Computed values

formula  method  stable defect charge q (E$_{F}$ = midgap) [e]
a vacancy of W in free-standing monolayer WSe2 (2H) under 4% biaxial tension  r2SCAN+rVV10  0.00